* tetragonal Li₈SrAl₄ intermetallic (I4/mmm, no. 139), (101) surface plane: DFT (r2SCAN) specific surface energy 0.7 J/m2
* monoclinic As₂Te₃ (P2₁/c, no. 14), (010) surface plane: r2SCAN+rVV10 specific surface energy 0.2 J/m2